DFT results

r2SCAN predicts that Ac3Ba2AsS4 (space group I4/mmm, tetragonal) has a shear modulus of 33 GPa and a Young's modulus of elasticity of 85 GPa. r2SCAN predicts that Hf5Lu7K6CsO24 (space group P-1, triclinic) has a shear modulus of 29 GPa and a Young's modulus of elasticity of 75 GPa. r2SCAN predicts that Ti4WGe5Sb5 (space group P4/nmm) has a shear modulus of 88 GPa and a Young's modulus of elasticity of 211 GPa. r2SCAN predicts that Pd2K (space group Cmcm, orthorhombic) has a shear modulus of 21 GPa and a Young's modulus of elasticity of 56 GPa.